Task: estimate the r²SCAN result for TbIrSi in Pnma (remark: metallic, and in good metals electrons carry most of the heat).
Answer: Pugh ratio (K/G) 2.05, longitudinal elastic wave velocity (vl) 4.62 km s⁻¹, transverse speed of sound 2.51 km s⁻¹, average sound velocity 2.80 km s⁻¹, Debye temperature θD 318 K and minimum lattice thermal conductivity κ_min 0.78 W/m·K

Q: What does r²SCAN+rVV10 give for HgBeTe2 in Pmc21?
A: The n-type DOS effective mass is 0.49 m_0, the effective conduction band density of states (300 K) is 8.7e+18 cm⁻³, the energy of the next conduction band above the lowest one is 0.00 eV, the hole mass is 0.38 m_0, the m*_DOS,h is 0.56 m_0 and the effective density of states for holes at T = 300 K is 1.1e+19 cm⁻³.

Q: What does r²SCAN shifted to the HSE06 gap give for Rb2Zn3O4 in C2/c?
A: The direct optical absorption onset E_onset at 1 μm⁻¹ is 3.18 eV, the calculated energy difference ΔE (absorption onset minus band gap) is 0.04 eV, the direct optical absorption onset E_onset at 10 μm⁻¹ is 4.34 eV, the direct optical absorption coefficient α at λ = 589 nm is 0.00 per μm and the maximum theoretical PV efficiency for a 0.5-micrometer-thick absorber (direct absorption only) is 2.9 %.

Task: estimate the r²SCAN result for Pb₂Pd(SeO₃)₂Cl₂ in P2₁/c.
Answer: mean net atomic charge of Pb from Bader analysis 1.49 e, mean net atomic charge of Pd from Bader analysis 0.82 e, mean net atomic charge of Se from Bader analysis 2.04 e, mean net atomic charge of Cl from Bader analysis -0.56 e and mean net atomic charge of O from Bader analysis -1.13 e